- Mn3AlN (space group Pm-3m): the RPA on formation and cohesion (on r²SCAN's orbitals) (remark: from α-Mn) E$_f$ (RPA) -0.33 eV atom⁻¹
- Ta3Ru5 (space group Pbam): the RPA on formation and cohesion (on r²SCAN's orbitals) E$_f$ (RPA) -0.37 eV atom⁻¹, RPA cohesive energy 7.50 eV atom⁻¹